ScTaC₂ (Imma, no. 74) by PET-OMAD-S (machine-learned potential) => compression modulus 234 GPa
ordered Cd₀.₅Hg₀.₂₅Zn₀.₂₅Se (P3m1, no. 156) by Stillinger-Weber (force field) => compression modulus 56 GPa